Simulation summary

polar o-phase (Pca21) HfO₂ (101) film with 8 layers of metal ions and vacuum on both sides, polar axis c, at -1.5% biaxial strain, with 1 × (OH⁻ added on the positive face and H⁺ added on the negative face) per 35 Å² cell / r2SCAN+rVV10 (remark: not checked against measurements) / percent change in the distance between cation planes 7 and 8 with respect to the bulk (counting from the positively polarized surface) -10.0 %